At the HSE03 level, MnPtNi2 in P4/mmm (on the lattice of MnPtPd2) shows a density of states within about 0.2 eV of the Fermi level of 0.335 states/eV per atom, a spin polarisation near the Fermi level of -16.71 % and a largest spin moment on one atom of 4.374 μB. According to PET-OMat-S (machine-learned potential), Nb$_{2}$Co$_{5}$NiAl$_{4}$ in I4/mmm has a lowest optical phonon at the zone centre (negative if imaginary) of 117.6 cm⁻¹.